DFT results

Task: estimate the r2SCAN result for a neutral Cs vacancy in CsAsH2 (Cm) (supercell size: 48 atoms) (remark: doubtful: the moment doesn't fit the electron count, so bands are partly filled on this k-mesh).
Answer: net spin magnetic moment per cell 0.777 Bohr magnetons and largest on-site spin moment 0.053 Bohr magnetons

Task: estimate the r2SCAN+rVV10 result for Pb substituting for In in Ca2Cu3InGa4 (P-4m2) (1 in 4).
Answer: density of states within about 0.4 eV of the Fermi energy 0.352 states/eV per atom

Q: What does r2SCAN+rVV10 give for a (100)-oriented surface of AgIn8 (I4/mmm) (slab thickness = 4.9 Å) (remark: doubtful: it includes the strain energy of another functional's geometry)?
A: The E_surf is 0.65 J/m^2.

Q: What does optB88-vdW give for a neutral B vacancy in Nb3Ru5B2 (P4/mbm) (supercell size: 40 atoms)?
A: The density of states within about 0.4 eV of the Fermi energy is 0.376 states/eV per atom.

Task: estimate the HSEsol result for a (010)-oriented surface of Ba2SeTe (Pmmn) (slab thickness = 10.2 Å).
Answer: valence band maximum below the vacuum level 4.66 eV

Q: What does r2SCAN0 give for Br replacing Cl in KClF6 (R-3) (1-in-4 replacement)?
A: The calculated widest DOS gap near the Fermi level EF is 5.345 eV and the calculated HOMO-LUMO gap is 5.345 eV.

Task: estimate the MACE-MPA-0+D3(BJ) (machine-learned potential) result for a sheet of Sb2SSeTe (C2/m) (layer number N = 1).
Answer: energy of cleavage 0.35 J/m^2

Task: estimate the r2SCAN result for I substituting for Te in AgAl3As2Te2 (P-4m2) (1 in 8).
Answer: unit-cell edge length a 4.166 Å, lattice constant c 12.39 Å, doped-site bond distance d_avg, averaged over the 4 nearest neighbours 3.031 Å and atomic volume change ΔΩ/Ω0 1.038 %

Q: What does r2SCAN give for a (110)-oriented surface of IrGeP (Pmn21) (slab thickness = 10.1 Å)?
A: The average nearest-neighbor distance is 2.327 Å, the separation of the film's two opposite outermost atomic planes is 8.640 Å and the shortest interatomic distance is 2.237 Å.

Q: What does HSE06 give for a (101)-oriented surface of Pt5Zn4Ga (P4/mmm) (slab thickness = 11.2 Å)?
A: The density of states within about 0.2 eV of the Fermi energy is 0.255 states/eV per atom.

Task: estimate the PBEsol result for the (110) surface of La8PtAu2 (C2/m) (5.0 Å film).
Answer: E_surf 0.82 J/m^2

Task: estimate the r2SCAN+D3(BJ) result for Sb substituting for Zn (site 1 of 2) in Sn3ZnO4 (Amm2) (1 in 4).
Answer: calculated widest DOS gap near the Fermi level EF 0.551 eV and calculated HOMO-LUMO gap 0.000 eV

Q: What does PBEsol give for Cd replacing Al in Sr3AlO4F (I4/mcm) (1-in-4 replacement) (remark: doubtful: two programs disagree under PBEsol)?
A: The substitutional energy is 7.39 eV.

Task: estimate the r2SCAN result for a (100)-oriented surface of NbSn2 (I4/mcm) (slab thickness = 10.3 Å).
Answer: density of states within about 0.2 eV of the Fermi energy 0.878 states/eV per atom

Q: What does r2SCAN give for a (110)-oriented surface of rhodium dioxide (Pa-3) (slab thickness = 6.8 Å)?
A: The calculated band-gap energy is 0.00 eV.

Q: What does r2SCAN give for MgRuCo2C (P4/mmm)?
A: The density of states within about 0.4 eV of the Fermi energy is 0.701 states/eV per atom, the spin polarization near the Fermi level is -62.32 % and the largest on-site spin moment is 1.169 Bohr magnetons.